Calculated properties

Calculations on Na4SnS4 in P-421c, tetragonal with DFT-r2SCAN yield an electron eff. mass (ab plane) of 0.37 m0 and an electron effective mass along [001] of 0.41 m0.

Calculations on Zr2Te4O11Cl2 in P-1, triclinic with r²SCAN+rVV10 yield a me* at 9° from [101] of 1.3 m0, a me* at 10° from [1−1−1] of 1.7 m0 and a me* at 9° from [110] of 3.1 m0.

With DFT-r2SCAN, we obtain for jalpaite Ag3CuS2 an electron eff. mass (ab plane) of 0.37 m0 and an electron effective mass along [001] of 0.33 m0.

With DFT-r2SCAN, we obtain for NaCa4(BO3)3 in Ama2, orthorhombic a me* along b of 0.52 m0, an effective mass of electrons along the crystallographic a axis of 0.58 m0 and an electron effective mass along [001] of 0.68 m0.

With DFT-r2SCAN, we obtain for AgSbO3 in C2/m a me* along b of 0.27 m0, a me* at 2° from [10−1] of 0.29 m0 and a me* at 11° from [101] of 0.32 m0.

With r²SCAN+rVV10, we obtain for BaTe2 in C2/c, monoclinic an effective mass of electrons along the crystallographic a axis of 0.067 m0, a me* along b of 0.23 m0 and an out-of-plane (⊥ ab) electron effective mass m* of 2.4 m0.

With r²SCAN+rVV10, we obtain for Tl5AuCl4 in I4/m, tetragonal an electron eff. mass (ab plane) of 7.3 m0 and an electron effective mass along [001] of 0.057 m0.

Calculations on ordered Ba0.25Ca0.75S in P63/mmc, hexagonal with r²SCAN+rVV10 yield an electron eff. mass (ab plane) of 0.62 m0 and an electron effective mass along [001] of 0.50 m0.